{"compound": "silicon-doped Hf0.5Zr0.5O2, antipolar orthorhombic phase (Pbca), dopant concentration 6.25% of cation sites", "system": "polar-phase (001) in-plane lattice, ε_∥ = +1%, this phase in its lowest-energy epitaxial orientation, single quasirandom Hf15Zr15Si2O64 supercell", "method": "DFT-LDA", "remark": "not checked against measurements", "total energy minus that of the monoclinic film [meV per formula unit]": 69.7}
{"compound": "non-polar orthorhombic (Pbcn) HfO2 with Si on 6.25% of the cation sites", "system": "clamped to the polar phase's (001) plane at +3% biaxial strain, in its own lowest orientation, one quasi-random Hf30Si2O64 cell", "method": "r2SCAN+rVV10", "remark": "not checked against measurements", "total energy minus that of the monoclinic film [meV per formula unit]": 54.0}
{"compound": "tetragonal P42/nmc ZrO2 with Si substituting 6.25% of the cations", "system": "polar-phase (001) in-plane lattice, ε_∥ = 0%, this phase in its lowest-energy epitaxial orientation, single quasirandom Zr30Si2O64 supercell", "method": "r2SCAN+rVV10", "remark": "this method missed its lab check; the tetragonal cell is distorted, and is tetragonal only on average", "total energy minus that of the monoclinic film [meV per formula unit]": -30.6}
{"compound": "antipolar Pbca phase of Hf0.5Zr0.5O2 with Ga substituted on 6.25% of the cation sites and 1.56% of the O sites vacant for charge compensation", "system": "polar-phase (111) in-plane lattice, ε_∥ = -2%, this phase in its lowest-energy epitaxial orientation, single quasirandom Hf15Zr15Ga2O63 supercell", "method": "r2SCAN+rVV10", "remark": "not checked against measurements; the monoclinic phase is strongly distorted", "total energy minus that of the monoclinic film [meV per formula unit]": -12.0}
{"compound": "tetragonal (P42/nmc) phase of Hf0.5Zr0.5O2 doped with Al on 6.25% of cation sites, with 1.56% of the O sites vacant for charge compensation", "system": "polar-phase (111) in-plane lattice, ε_∥ = +3%, this phase in its lowest-energy epitaxial orientation, single quasirandom Hf15Zr15Al2O63 supercell", "method": "r2SCAN meta-GGA", "remark": "the same calculation in r2SCAN+rVV10 missed its lab check; the tetragonal cell is distorted, and is tetragonal only on average", "total energy minus that of the monoclinic film [meV per formula unit]": 16.6}
{"compound": "tetragonal (P42/nmc) phase of ZrO2 doped with Gd on 6.25% of cation sites, with 1.56% of the O sites vacant for charge compensation", "system": "polar-phase (111) in-plane lattice, ε_∥ = +3%, this phase in its lowest-energy epitaxial orientation, single quasirandom Zr30Gd2O63 supercell", "method": "DFT-LDA", "remark": "the same calculation in r2SCAN+rVV10 missed its lab check; the tetragonal cell is distorted, and is tetragonal only on average", "total energy minus that of the monoclinic film [meV per formula unit]": 4.7}
{"compound": "polar orthorhombic HfO2 (space group 29) with a cation-site Ti fraction of 6.25%", "system": "polar-phase (001) in-plane lattice, ε_∥ = +3%, this phase in its lowest-energy epitaxial orientation, single quasirandom Hf30Ti2O64 supercell", "method": "DFT (PBEsol)", "remark": "not checked against measurements", "total energy minus that of the monoclinic film [meV per formula unit]": 101.1}